First-principles data

According to SevenNet-l3i5 (machine-learned potential), Cu (Im-3m, No. 229) (at 9 GPa) has an enthalpy relative to the hcp structure of 29.72 meV/atom.
According to MEAM (force field), Ni (Fd-3m) (at 4.5 GPa) has an enthalpy relative to the hcp structure of 395.8 meV/atom.